First-principles data

According to r2SCAN+rVV10, Mo_i (q = 0) in Mo4SSe7 (space group P3m1) (simulation box of 36 atoms) has a largest displacement of a host atom of 0.285 Å.
According to DFT (PBE), IrNi3Ge2Si2 (space group Pm) has a DOS within ~0.4 eV of EF of 0.324 states/eV per atom.
According to r2SCAN+D3(BJ), In6TeSe2S3 (space group Cm) has a calculated E_gap of 0.79 eV.
At the DFT (r2SCAN) level, the (010) surface of AgInS2 (space group Pna21) (8.2 Å film) shows an average nearest-neighbor distance of 2.445 Å, a geometric slab thickness excluding atomic radii of 7.099 Å and a shortest nearest-neighbor distance of 2.350 Å.
According to rSCAN, a neutral O interstitial in Fe2Se3O9 (space group P63/m) (28-atom cell) (remark: not the ground state) has a calculated widest gap in the density of states around EF of 1.116 eV and a calculated E_gap (HOMO-LUMO) of 1.116 eV.
At the DFT (PBEsol) level, VNbO4 (space group I41md) shows a formation energy from the elements of -2.59 eV/atom.
According to r2SCAN+SOC, As substituting for C in MoCSi (space group I4mm) (1 in 9) has a DOS within ~0.4 eV of EF of 0.505 states/eV per atom.
According to DFT (r2SCAN), Vac_Zn (q = 0) (site 4 of 6) in MgZn3O4 (space group P3m1) (simulation box of 48 atoms) (remark: doubtful: the moment doesn't fit the electron count, so bands are partly filled on this k-mesh) has a net μ_spin per cell of 1.728 μB and a highest spin magnetic moment among all atomic sites of 0.314 μB.
According to DFT (PBE), the (100) surface plane of PtPdGeSi (space group Pmn2_1) (3.6 Å thick layer) (remark: doubtful: it includes the strain energy of another functional's geometry) has a specific surface energy of 0.92 J m⁻².
At the GLLB-SC level, Mg5HgSSe5 (space group Cm) shows a calculated E_gap of 3.02 eV.
At the DFT (r2SCAN) level, SnGe2Te2Se (space group P1) shows a calculated E_gap of 0.40 eV.
According to DFT (PBEsol), GeSi2 (space group P3m1) has a mean atomic volume of 21.0 Å³ per atom.
At the DFT (PBEsol) level, Sn3PbSe4 (space group Pm-3m) shows a ρ of 6.811 g/cc, an average nearest-neighbor distance of 2.992 Å, an a-axis length of 5.985 Å, a mean separation ⟨d⟩ between lead and its 6 closest neighbors of 2.992 Å and a mean separation ⟨d⟩ between tin and its 6 closest neighbors of 2.992 Å.
At the DFT (LDA) level, the (110) surface plane of Al2Cu (space group Immm) (9.0 Å thick layer) shows an electron work function of 4.22 eV.
According to DFT (PBE), Vac_F (q = 0) in RbNaF2 (space group R-3m) (28-site supercell, all Δμ = 0 relative to the elemental phases) has a defect formation energy of 6.11 eV.
At the DFT (LDA) level, the (010) surface plane of Na2SO4-V (4.9 Å thick layer) shows a calculated Eg^dir of 4.649 eV.
At the DFT (PBE) level, the (110) surface plane of Cs2TiCl4Br2 (space group Imm2) (6.0 Å thick layer) (remark: doubtful: it includes the strain energy of another functional's geometry) shows a specific surface energy of 0.05 J m⁻².
At the SevenNet-l3i5 (machine-learned potential) level, the (001) surface plane of MoO2 (space group Fd-3m) (6.1 Å thick layer) shows a specific surface energy of 0.79 J m⁻².
At the DFT (PBEsol) level, a (001) slab of TiAu2 (approx. thickness 13 Å, Ag instead of the outermost Au) (remark: doubtful) shows a net magnetization of 0.24 μ_B/atom.
At the DFT (PBE) level, ScAlO3 (space group Cm) shows an a-axis length of 11.86 Å, a b-axis length of 3.058 Å, a c lattice constant of 6.372 Å, a ρ of 3.604 g/cc, an average nearest-neighbor distance of 1.903 Å and a ∠(a, c) of the conventional cell of 107.0 °. When ScAlO3 (perovskite, Pnma) is measured, the density is 4.28 g/cm³.
According to r2SCAN+D3(BJ), Sb_Te in HfZrSe3Te (space group P3m1) (1 of 4 replaced) has an a-axis length of 3.790 Å, a c lattice constant of 12.74 Å, a ⟨d⟩ from the doped site to its 3 NNs of 2.935 Å and a ΔV_atom/V_atom of -0.770 %.
According to DFT (PBE), the (11-20) surface plane of Ga4AlSb5 (space group R3m) (8.8 Å thick layer) has an EA of 3.98 eV.
At the PBE+D3(BJ) level, the (11-20) surface plane of CdZnO2 (space group R3m) (10.1 Å thick layer) shows a calculated E_gap of 0.79 eV.
According to DFT (r2SCAN), the (010) surface plane of ZrTiO4 (space group P2_12_12) (5.1 Å thick layer) (remark: doubtful: it includes the strain energy of another functional's geometry) has a specific surface energy of 1.18 J m⁻².